Computed values

Within r2SCAN, an O vacancy near the interface of HfO2 on GaAs(110) (0.8 Å into the amorphous HfO2 from interface 1, the upper (110) face of GaAs against HfO2, at a site bonded to 1 Ga + 2 Hf) (remark: one site in one model; a metastable level in HSE06; the glass itself may hold the carrier; not converged with the cell's size; the same calculation in HSE06 missed its lab check) is found to have a transition level above valence band of GaAs (0/-1) of 0.83 eV and a transition level above valence band of GaAs (-1/-2) of 0.84 eV.